Simulation summary

crystal & case & theory & ⁶⁹Ga quadrupole coupling constant [MHz] & ∫(ρ↑ − ρ↓) dV over the atom's Voronoi cell [electrons] \\
\hline
GaN & interstitial Li neighboring Ca replacing Ga (Li$_{i}$–Ca$_{Ga}$), charge +1, spin 1/2, about Cs symmetry, nucleus: Ga with 4 N at 1.91 to 2.00 Å, 2.0 Å from the atom with the most spin & r²SCAN on HSE06 geometries & 26.7 & -0.006 \\